transition-state theory on r²SCAN+rVV10 (no better than guessing on published processes) gives the initial uptake of MoCl5 after the inhibitor (dimethylamino)trimethylsilane (100 Pa; a full layer wherever it stays) on bare Mo(110) versus amorphous HfO2 with 6.7 OH per nm² (precursor at 10 Pa) (remark: this method missed its lab check on sticking probabilities; first steps on ideal surfaces, not a film's selectivity; one patch of a glass that a learned potential made; this approach missed its lab check on selectivity; uptake on Mo(110) may be too high) a log10 of the uptake rate on Mo(110) over that on HfO2 (250 °C) of 5.5.